## RuV5 [Cmmm, #65], biaxially strained by -0.75% in the (100) plane
HSE06 results
lowest optical phonon at the zone centre (negative if imaginary): 198.8 cm⁻¹

## ordered Sc0.5In0.25Ga0.25N [R3m, #160], uniaxial strain ∥ [0001]: +2.4%, transverse dimensions constant
HSE06 results
calculated smallest direct gap: 2.508 eV

## PbSb2O6-type CaO6Sb2, under biaxial strain of -4.5% in the (0001) plane, other dimensions fixed
mBJ results
mean electron mass: 0.59 electron masses

## LiAg3TiSe2S2 [Cmm2]
HSE06 results
calculated band gap: 2.24 eV

## Cl2FRb [P4/mmm, #123], -0.5% strain applied along the [100] axis
LDA (VWN) results
calculated band gap: 2.34 eV

## Ba2Br5 [Ibam, #72]
HSE12s results
density of states within about 0.4 eV of the Fermi level: 0.170 states/eV per atom

## AgAlIrMg [F-43m, #216]
rev-vdW-DF2 results
energy of formation: -0.42 eV per atom

## C7Si4Sn [P1, #1]
r²SCAN results
energy of formation: 0.58 eV per atom

## Ir4NiSi2 [R-3m, #166]
HSE06 results
lowest optical phonon at the zone centre (negative if imaginary): 114.0 cm⁻¹

## AsInSeZn [R3m, #160]
N12-SX results
calculated smallest direct gap: 1.054 eV

## CsVTeSe2 [P-1]
LDA results
energy of formation: -0.72 eV per atom

## BiO4Rb2Sb [C2, #5], +3% strain applied along the [100] axis
CHGNet 0.3.0+D3(BJ) (machine-learned potential) results
energy relative to the unstrained cell: 1.381 meV/atom
uniaxial stress, positive in tension: 0.682 GPa